Rh2In3 (space group P-3m1), (0001) surface, 5.5 Å film | HSE06 | calculated band gap 0.00 eV